Within HLE16, NaGaSe2O8 in C2/m is found to have an electron effective mass of 0.78 m0.

Sn₂S₂SeTe in P3m1 (+1% [1-100] uniaxial strain) was studied in DFT (LDA), where its average DOS within approximately ±0.2 eV of the Fermi level equals 0.231 states/eV per atom.

Within DFT (LDA), Si₂GeC in P-4m2 is found to have a volume per atom of 15 Å^3/atom.

Rb₂HfBr₄I₂ in C2/m was studied in DFT-r2SCAN, where its a-axis length equals 13.74 Å, its b-axis lattice constant equals 7.716 Å, its lattice constant c equals 7.821 Å, its volumetric mass density equals 4.463 g/cm³, its mean nearest-neighbour distance equals 2.896 Å and its cell angle beta (conventional cell) equals 124.1 deg.

Within DFT-PBEsol, IrGaGe in F-43m is found to have a minimum optical phonon frequency ω_min at the Γ point (imaginary modes negative) of 163.1 1/cm.

Within DFT-PBEsol, caesium nitrite in Imm2 is found to have a formation enthalpy of -1.0 eV atom⁻¹. When CsNO2 (cubic, Pm-3m) is measured, the formation enthalpy is -369.4 kJ/mol, or -0.9571 eV/atom (298 K).

Within DFT-PBEsol, Ca₂TiO₄ in I4/mmm is found to have a compression modulus of 152 GPa.

MgPtAs in F-43m was studied in AM05, where its formation enthalpy equals -0.6 eV atom⁻¹.